Calculated properties

## AgCu2In5 (Cm), -1.6% biaxial strain in the (001) plane
r²SCAN+SOC results
theoretical band gap E$_g$: 0.00 eV

## hexagonal UReB$_3$ (P6$_3$/mmc, hexagonal)
mBEEF results
theoretical band gap E$_g$: 0.00 eV